Task: estimate the PET-OMAD-S (machine-learned potential) result for zincblende ZrC.
Answer: shear modulus (Hill average) 42.74 GPa, Young's modulus (Hill average) 117.0 GPa, elastic constant C11 187.3 GPa, elastic constant C12 129.7 GPa and elastic constant C44 55.66 GPa
In the lab, ZrC (Fm-3m) shows a shear modulus of 172 GPa (single crystal, 298 K, carbon-deficient, C/Zr 0.89-0.94) and a Young's modulus of 407 GPa (single crystal).

Q: What does PET-OMAD-S (machine-learned potential) give for tetragonal WMoSe6 (P4/mmm)?
A: The shear modulus (Hill average) is 24.92 GPa, the Young's modulus (Hill average) is 67.76 GPa, the elastic constant C11 is 113.0 GPa, the elastic constant C12 is 94.61 GPa, the elastic constant C13 is 33.49 GPa and the elastic constant C33 is 174.8 GPa.

Task: estimate the AM05 result for rock-salt SnSe (Fm-3m).
Answer: shear modulus (Hill average) 32.39 GPa, Young's modulus (Hill average) 80.92 GPa, elastic constant C11 141.2 GPa, elastic constant C12 9.97 GPa, elastic constant C44 19.33 GPa and Poisson's ratio (Hill average) 0.249
In the lab, SnSe (Pnma) shows a shear modulus of 9.7 GPa (ultrasonic pulse echo) and a Young's modulus of 26.4 GPa (ultrasonic pulse echo). In the lab, SnSe (α, Pnma) shows a Poisson's ratio of 0.22.

Q: What does PET-OMat-S (machine-learned potential) give for tetragonal CdSnSTe (P4/mmm)?
A: The shear modulus (Hill average) is 23.10 GPa, the Young's modulus (Hill average) is 59.70 GPa, the elastic constant C11 is 68.94 GPa, the elastic constant C12 is 43.26 GPa, the elastic constant C13 is 21.32 GPa and the elastic constant C33 is 124.8 GPa.

Q: What does PBE+D3 give for rhombohedral InAlBi2 (R3m)?
A: The shear modulus (Hill average) is 18.13 GPa, the Young's modulus (Hill average) is 47.03 GPa, the elastic constant C11 is 65.69 GPa, the elastic constant C12 is 27.13 GPa, the elastic constant C13 is 22.76 GPa and the elastic constant C33 is 70.70 GPa.

Task: estimate the r²SCAN result for cubic In4Sb3As (P-43m).
Answer: shear modulus (Hill average) 22.68 GPa, Young's modulus (Hill average) 58.46 GPa, elastic constant C11 66.69 GPa, elastic constant C12 35.88 GPa, elastic constant C44 29.39 GPa and Poisson's ratio (Hill average) 0.289

Task: estimate the GGA-PBE result for orthorhombic Ga3PAsSb (Imm2).
Answer: shear modulus (Hill average) 37.41 GPa, Young's modulus (Hill average) 92.29 GPa, Poisson's ratio (Hill average) 0.234, Vickers hardness (empirical estimate) 5.648 GPa, longitudinal speed of sound in a polycrystal 4.687 km/s and transverse speed of sound in a polycrystal 2.763 km/s

Q: What does SevenNet-l3i5 (machine-learned potential) give for MgNi2Si (P63/mmc)?
A: The shear modulus (Hill average) is 55.96 GPa, the Young's modulus (Hill average) is 144.0 GPa, the elastic constant C11 is 220.8 GPa, the elastic constant C12 is 99.51 GPa, the elastic constant C13 is 65.40 GPa and the elastic constant C33 is 144.5 GPa.